compound	space group	functional	Hubbard-I f-to-conduction-band excitation energy [eV]
Yb$_3$Rh$_3$Ga$_8$	Immm	DFT-PBEsol	6.0